Simulation summary

Calculations on CsTi2W7Si18N36 (space group #187) with r2SCAN meta-GGA yield a V/N of 13.3 Å³ per atom.
With RPBE, we obtain for YAuGe(10-12) (space group #186) an energy of hydrogen adsorption with the revised Perdew–Burke–Ernzerhof (RPBE) functional of -0.43 eV, a ΔE_CH3* (RPBE) of 0.47 eV and a ΔE_H* − ΔE_CH3* from RPBE of -0.90 eV.
Calculations on CsNi20Sn4Te8 (space group #65) with r2SCAN+rVV10 yield a crystallographic density Dx of 6.84 g cm⁻³, an energy relative to competing phases of 21 meV/atom, an energy of cohesion of 4.26 eV/atom and a DOS(EF) of 0.51 per eV per atom.
With r2SCAN+rVV10, we obtain for RbLi11TaSb3S16 (space group P-1) a crystallographic density Dx of 2.75 g cm⁻³, an energy relative to competing phases of 29 meV/atom and an energy of cohesion of 3.71 eV/atom.